Simulation summary

formula; space group; method; result
Sc8CoAg2; C2/m; r²SCAN; "elastic constant (C11) 111 GPa; elastic constant (C12) 40.3 GPa; elastic constant (C13) 49.2 GPa; elastic constant (C22) 126 GPa; elastic constant (C23) 45.8 GPa; elastic constant (C33) 114 GPa"
Tb6NiBr10; P-1; r2SCAN+rVV10; "elastic constant (C24) 0.3 GPa; elastic constant (C25) -1.1 GPa; elastic constant (C26) -9.4 GPa; elastic constant (C34) -10.4 GPa; elastic constant (C35) -6.0 GPa; elastic constant (C36) 1.7 GPa"
cubic perovskite neodymium aluminate; Pm-3m; r²SCAN; "elastic constant (C11) 388 GPa; elastic constant (C12) 135 GPa; elastic constant (C44) 177 GPa"
La3YNi2; C2/m; r²SCAN; "elastic constant (C44) 15.5 GPa; elastic constant (C55) 17.7 GPa; elastic constant (C66) 18.2 GPa; elastic constant (C15) -2.2 GPa; elastic constant (C25) -0.5 GPa; elastic constant (C35) -0.7 GPa"
LiYbW2O8; P2/c; r²SCAN; "elastic constant (C11) 208 GPa; elastic constant (C12) 66.0 GPa; elastic constant (C13) 80.4 GPa; elastic constant (C22) 124 GPa; elastic constant (C23) 65.8 GPa; elastic constant (C33) 189 GPa"
Cu4AuGa; Pmmn; r²SCAN; "elastic constant (C11) 171 GPa; elastic constant (C12) 141 GPa; elastic constant (C13) 140 GPa; elastic constant (C22) 214 GPa; elastic constant (C23) 104 GPa; elastic constant (C33) 214 GPa"
InHf2Te4; P2/m; r2SCAN+rVV10; "elastic constant (C11) 77.6 GPa; elastic constant (C12) 14.9 GPa; elastic constant (C13) 13.6 GPa; elastic constant (C22) 78.3 GPa; elastic constant (C23) 13.4 GPa; elastic constant (C33) 35.0 GPa"
Ni2Pd13; P-1; r²SCAN; "elastic constant (C24) 4.7 GPa; elastic constant (C25) -1.8 GPa; elastic constant (C26) -6.4 GPa; elastic constant (C34) -0.2 GPa; elastic constant (C35) -3.4 GPa; elastic constant (C36) 21.7 GPa"
Ca4Cu; C2/m; r²SCAN; "elastic constant (C44) 7.3 GPa; elastic constant (C55) 16.7 GPa; elastic constant (C66) 3.4 GPa; elastic constant (C15) 2.2 GPa; elastic constant (C25) 0.9 GPa; elastic constant (C35) 0.2 GPa"
lithium cerium tetraphosphate (LiCeP4O12); C2/c; r2SCAN+U; elastic constant (C46) 3.8 GPa
Nb4RhIr3; Pmmm; r²SCAN; "elastic constant (C11) 449 GPa; elastic constant (C12) 193 GPa; elastic constant (C13) 194 GPa; elastic constant (C22) 333 GPa; elastic constant (C23) 248 GPa; elastic constant (C33) 333 GPa"
cesium tetrathioantimonate (Cs3SbS4); Pnma; r2SCAN+rVV10; "elastic constant (C44) 6.9 GPa; elastic constant (C55) 6.7 GPa; elastic constant (C66) 8.8 GPa"